[transition-state theory on optB88-vdW//r2SCAN+rVV10 (no better than guessing on published processes)] bare Ru(0001) versus hydroxylated rutile SnO2(110), with 4.7 terminal OH and 4.7 bridging OH per nm², initial uptake of tricarbonyl(2,3-dimethylbutadiene)ruthenium with no inhibitor, precursor at 10 Pa (remark: r2SCAN+rVV10 missed its lab check on sticking probabilities; first steps on ideal surfaces, not a film's selectivity; this approach missed its lab check on selectivity; uptake on Ru(0001) may be too high): log10 of the uptake rate on Ru(0001) over that on SnO2 (150 °C) = 10.9, log10 of the uptake rate on Ru(0001) over that on SnO2 (250 °C) = 9.6, log10 of the uptake rate on Ru(0001) over that on SnO2 (350 °C) = 8.8